| formula | symmetry | case | functional | remark | result |
|---|---|---|---|---|---|
| zinc-blende gallium(III) phosphide | F-43m, no. 216 | Cl_P, in its lowest form at each charge | DD-r2SCAN | not checked against measurements | (+2/0) level relative to the valence band maximum 1.56 eV; pressure coefficient of ε(+2/0) − EV -23 meV/GPa; pressure dependence of the (+2/0) level depth below EC, d(EC − ET)/dP 6 meV/GPa |
| amorphous In-Ga-Zn oxide (In:Ga:Zn = 1:1:2) | - | O atom (bonded to 2 In and 2 Zn; 2.57 Å from the defect) at an O vacancy (charge 0; the missing O was bonded to 1 In and 3 Zn; nearest metals In at 1.6 Å, Zn at 1.8 Å, Zn at 2.3 Å, Zn at 2.4 Å and Ga at 3.6 Å) | LAK on r2SCAN geometries | such values missed their lab check; a learned potential made the glass | nuclear quadrupole coupling constant C_Q of ¹⁷O 2.61 MHz |
| clean Ru(0001) | - | reaction NH2* → NH* + H* (ligand's decomposition on a metal; following NH3 → NH2* + H), 1.01 nm² cell | rev-vdW-DF2//r2SCAN+rVV10 | not checked against measurements | energy of the products relative to the reactants -0.62 eV |
| cubic boron monoarsenide | F-43m, no. 216 | interstitial-type Frank partial dislocation, Burgers vector 1/3⟨111⟩, line along ⟨110⟩, fault plane (111), lowest core structure found, dipole array with cores 17 Å apart | r2SCAN meta-GGA | not checked against measurements | minimum Voronoi atomic volume deviation from the bulk value in the As dislocation core -12.7 %; maximum Voronoi volumetric strain of an atom at the As core, relative to bulk 18.9 % |
| clean W(110) | - | bis(ethylcyclopentadienyl)ruthenium adsorbed on a full inhibitor layer of aniline (bound by aniline → C6H6N* + ½ H2; 2.0 per nm²), less one molecule per cell,, 1.48 nm² cell | r2SCAN+rVV10 | - | shortest distance from the molecule's C to the surface's W 2.20 angstrom; shortest distance from the molecule's Ru to the surface's W 2.42 angstrom; Ru height of the precursor above the pristine layer's top heavy atom -0.4 angstrom; net Bader charge on the adsorbed molecule -2.14 e |
| the reactant complex of the gas-phase ligand exchange Al(CH3)2Cl + AlH3 → AlH(CH3)2 + AlH2Cl | - | singlet | ωB97X-D3(BJ) | - | d(Al–Cl) for the bond formed by the reaction 3.87 angstrom; Al-Cl MBO (bond formed on reaction) 0.00 |
| HfO2 | Pca21 | Ta migration by the interstitial mechanism, path: the lowest for long-range travel along one line, charge +2 | HSE06 hybrid DFT | depends on the cell's size; a rival form or path lies close; the supercell may bias an open shell's anisotropy; not checked against measurements | lowest principal component of the activation elastic dipole tensor, transition state minus the orientation average of the ground state (positive if the crystal expands) -4.1 eV; middle eigenvalue of ΔP = P_saddle − ⟨P_ground state⟩, with ⟨ ⟩ the average over orientations (positive for lattice expansion) 10.1 eV; ΔP_max, largest principal elastic dipole of the transition state after subtracting the orientation-averaged ground-state dipole (positive for dilatation of the crystal) 14.6 eV |
| wurtzite gallium(III) nitride | P63mc, no. 186 | B_Ga-N_i associate, charge 0, spin 1/2, about Cs symmetry, nucleus: B with 4 N at 1.50 to 1.65 Å, part of the defect, 1.5 Å from the atom with the most spin | PBEsol on HSE06 geometries | - | a_iso(¹¹B) -13.6 MHz; ¹¹B anisotropic hyperfine constant b (A∥ = a + 2b) 2.46 MHz; ¹¹B nuclear quadrupole coupling eQV_zz/h -0.54 MHz; net spin within the atom's Voronoi cell 0.005 electrons |
| alpha-Al2O3 | R-3c | Pd on Al's site, charge +1, no free-carrier scattering, 1e20 defects/cm³, averaged over directions | HSE06 (partly with r2SCAN force constants) + T-matrix and Boltzmann transport | the same calculation in r2SCAN missed its lab check on dopants that give free carriers | phonon thermal conductivity at 300 K with the defect's mass mismatch but unchanged force constants 29.5 W m⁻¹ K⁻¹ |
| CH2-bridged OSG (SiCOH) with CH2 at 25% of the bridging sites (modeled as Si32C16O48H32) | - | reaction Si-C + H2O → Si-OH + H-C of one molecule with one Si-C bond, at one 1.86 Å bond picked for a low transition state, with the attacked Si bonded to 3 O and 1 C, and the leaving C to 2 H and 2 Si at angles of 110°, 110° and 112° to the bond, at the transition state | r2SCAN+rVV10 | the glass is a bond-switching model | Bader charge on Si at the site of attack 3.19 e; Bader charge of the leaving carbon -1.30 e; QTAIM charge of the molecule's O atom -1.39 e; Bader effective charge of the H atom that undergoes transfer 0.56 e |
| clean NiSi(010) surface (indexed in Pnma with b as the shortest axis) | - | N atom (bonded to 3 Si, and to Si of the surface) of intact adsorbed trisilylamine, coverage 0.89 per nm² | RPBE ΔSCF on r2SCAN+rVV10 geometries | its lab check passed, but had no case like this; the thin slab distorts; the surface is metastable, as it has a lower form; partly dissociated, with a bond stretched by over 18%; at best metastable, as a reacted form is lower | N 1s core-electron binding energy (CEBE) from EF on a scale anchored to one measured line 398.57 eV |
| L1₁-ordered CuPt | - | (10-10) top surface, current along [-12-10], single crystal with fully diffuse surfaces | r2SCAN + a Boltzmann size-effect model | not checked against measurements; its bulk resistivity comes from a calculation that missed its lab check | thin-film resistivity at 295 K and 5 nm thickness 7.52 μΩ cm; thin-film resistivity at 295 K and 10 nm thickness 5.55 μΩ cm; thin-film resistivity at 295 K and 20 nm thickness 4.35 μΩ cm |